Computed values

r²SCAN run on Hf3Zr7TlC9Sb (space group P-6m2) finished: elongation of the equilibrium shape = 1, flatness of the equilibrium shape = 10.59, share of the equilibrium shape on its main form of face = 84 %, mean surface energy of the equilibrium shape = 0.65 J/m², sphericity of the equilibrium shape = 0.43
r2SCAN+rVV10 run on MgIn2(P2S6)2 (space group P2) finished: volume = 22 Å³/atom
HSEsol run on Th₂N₂Po (space group #139) finished: theoretical band gap = 1.9 eV
r2SCAN+rVV10 run on LiBiSe2 (space group R-3m), neutral Bi vacancy finished: change of the net moment by a vacancy = 0.00 μB